When NaNi2Ga (space group P63/mmc, #194) is calculated with PBEsol+SOC, the average DOS within approximately ±0.2 eV of the Fermi level is 0.598 states/eV per atom.
We ran GGA-PBEsol on TaAg5Zn4 (space group P4/mmm, #123) and found that its average DOS within approximately ±0.2 eV of the Fermi level is 0.374 states/eV per atom, its Hill shear modulus is 40.95 GPa, its Young's modulus (Voigt–Reuss–Hill average) is 110.8 GPa, its elastic modulus C11 is 187.7 GPa, its elastic modulus C12 is 87.65 GPa and its elastic modulus C13 is 111.4 GPa.